Calculated properties

Al(CH3)3/Ru(0001) precovered with hfac at a density of 1.3 nm⁻², 1.59 nm² cell, hfac: hexafluoroacetylacetonate by rev-vdW-DF2 (remark: this method missed its lab check on clean surfaces; an adsorbed state may be short-lived) → adsorption energy E_ads (negative = bound) -1.98 eV
low-density amorphous structure of InGaZnO4 at 4.75 grams per cubic centimetre, O atom (neighbours Ga at 1.87 Å (which has 4 O), In at 2.09 Å (6 O), In at 2.12 Å (5 O)), defect-free, quenched sample 5, 1 eV broadening, energy scale calibrated to ZnO's measured peak by LAK with a full core hole on r2SCAN geometries (remark: not checked against measurements; a learned potential made the glass) → X-ray absorption cross-section σ at O K-edge peak 1 of 3 0.77 Mb, absolute height of the 2nd of 3 peaks in the oxygen K-edge absorption spectrum 0.75 Mb, O K-edge absorption cross section at the 3rd of 3 peaks 0.88 Mb
a-Ga-Zn-O (cation ratio Ga:Zn = 1:1), O atom (neighbours Ga at 1.81 Å (which has 4 O), Zn at 1.90 Å (4 O), Zn at 1.99 Å (4 O)), defect-free, quenched sample 6, 1 eV broadening, energy scale calibrated to ZnO's measured peak by r2SCAN with a full core hole (remark: not checked against measurements; a learned potential made the glass) → X-ray absorption cross-section σ at O K-edge peak 1 of 2 1.32 Mb, absolute height of the 2nd of 2 peaks in the oxygen K-edge absorption spectrum 0.46 Mb
an O vacancy with added S near the interface of amorphous Al2O3 on amorphous InGaZnO4, 0.4 Å into the amorphous Al2O3 from interface 2 by HISS (remark: one site in one model; a metastable level in HSE06; the defect moves or rebonds away from this site; includes a wider rearrangement of the stack; an unsure charge correction; its depth differs with its charge; the same calculation in HSE06 missed its lab check) → thermodynamic charge-state transition energy (+6/+4) measured from the valence band top of amorphous InGaZnO4 2.35 eV
bare Rh(111), surface Rh atom (bonded to 9 Rh, and to Cl of the adsorbate; level with the adsorbate-free surface's top heavy atom; one of 4 alike) beside the adsorbed product of the step TaCl5 → TaCl4* + Cl*, coverage 1.01 per nm² by RPBE ΔSCF on r2SCAN+rVV10 geometries (remark: its lab check passed, but had no case like this; the product may have lower forms) → BE(Rh 3d5/2) relative to the Fermi edge with single-line experimental calibration 306.88 eV, Rh 3d5/2 binding energy shift relative to the substrate peak -0.34 eV
anatase-type TiO2 doped with 1 Ti-site Er and 1 O-site F per 16 formula units, lowest arrangement found, stress-free, space group Pm by PBEsol (remark: not checked against measurements) → softest optical mode frequency at Γ (48 atoms per cell, LO-TO splitting not included) 59 cm⁻¹, Gamma-point frequency of the top optical branch (48-atom cell, nonanalytic term omitted) 825 cm⁻¹
acid hydrolysis reaction of SiF3-OZr(OH)3 with H3O⁺ (aqueous Si–O cleavage, Zr silicate cluster model), 3 further explicit waters, etchant at 1 mol/L, associative path by ωB97M-V/C-PCM//B3LYP-D4 (remark: this method missed its lab check; includes the metal's uptake of water; the metal may hold too few waters; forms with a further bridge, which can be much lower, were left out) → ΔG(separated reactants → reactant complex) at 25 °C -70.7 kJ/mol, activation free energy ΔG‡ from the isolated reactants to TS1 at 25 °C (H transfer with formation of the Si-O bond) -24.7 kJ/mol, ΔG for forming the first intermediate, an adduct, from the separate reactants at 25 °C -47.5 kJ/mol, ΔG(separated reactants → TS2) at 25 °C (H transfer) -2.9 kJ/mol, second-intermediate free energy referenced to the free reactants (adduct, 25 °C) -38.9 kJ/mol, Gibbs energy ΔG of the Si–O bond-breaking transition state TS3 at 25 °C referenced to infinitely separated reactants -26.6 kJ/mol
orthorhombic (Pca2_1) Hf0.5Zr0.5O2(001) ferroelectric capacitor with Mo(110) electrodes at zero bias, 8 cation planes thick, ordered alloy, bcc Mo strained to fit the film, abrupt single-domain model, polarization counted from cubic fluorite, with Ti in place of all the outermost cations at its top interface, at the top electrode by PBEsol with a finer k-mesh on r2SCAN+rVV10 geometries (remark: the same calculation in r2SCAN+rVV10 missed its lab check; includes any change in the interface's bonding) → Φ_n(P away from electrode) − Φ_n(P toward electrode) -0.90 eV
β-ZrF4(100) with one added ZrF4 unit, reaction Zr(HCOO)3* + F* → ZrF(HCOO)3(g) at the added Zr atom (originally bonded to 6 F), 1.54 nm² cell by ωB97M-V//r2SCAN+rVV10 (remark: not checked against measurements) → energy required for desorption of the etch product 3.65 eV
wurtzite GaN with 16.7% Zn and 16.7% Si on the cation sublattice, (0001) film at -2% biaxial strain, one quasi-random Ga32Zn8Si8N48 cell, lowest unconstrained path found for polarization reversal in 48 formula units by PBEsol (remark: not checked against measurements) → energy barrier to polarisation reversal, ΔE_b 113.8 meV per formula unit
gaseous CHFBr, name: bromofluoromethyl radical by binary-encounter-Bethe (BEB) theory on G0W0 levels//ωB97X-D3(BJ) (remark: not checked against measurements) → Maxwellian electron-impact ionization rate coefficient at T_e = 2 eV 1.8e-16 m³/s, Maxwellian electron-impact ionization rate coefficient at T_e = 3 eV 1.4e-15 m³/s, Maxwellian electron-impact ionization rate coefficient at T_e = 5 eV 9.4e-15 m³/s, Maxwellian electron-impact ionization rate coefficient at T_e = 10 eV 4.9e-14 m³/s
(0001) surface of GaN with three quarters of the topmost gallium atoms capped by NH2 and the remainder by NH3, etch step *Ga + *NH2 + HF(g) + HF(g) → *Ga-F + HF(g) + NH3(g) (HF turning NH2 into NH3, with a second HF as the proton's relay), 1.05 nm² cell by transition-state theory on r2SCAN+rVV10 (remark: not checked against measurements; a barrierless path may exist; a higher saddle may lie on the way; the polar slab has an unscreened field; the saddle covers only a later part of the step) → log10(k [s⁻¹]) from the initial minimum at 25 °C -11.1, log10(k [s⁻¹]) from the initial minimum at 250 °C -1.0, log10(k [s⁻¹]) from the initial minimum at 600 °C 4.3